Li4Fe3Cr3Sn2O16 (space group P1) | r2SCAN+U | number of electrons in occupied 3d states per Fe atom: 5.6 | mean energy of the filled iron 3d states measured from the valence band edge: -6.01 eV | number of electrons in occupied 3d states per Cr atom: 4.0 | mean energy of the filled chromium 3d states measured from the valence band edge: -2.67 eV | number of electrons in occupied 5s states per Sn atom: 0.6 | mean energy of the filled tin 5s states measured from the valence band edge: -6.80 eV
Rb3La3US8 (space group R-3m) | r2SCAN+rVV10 | hull distance: 31 meV atom⁻¹ | crystal binding energy relative to isolated atoms: 5.15 eV atom⁻¹ | volumetric mass density: 4.06 g/cc | ΔEf with SOC: -2.100 eV atom⁻¹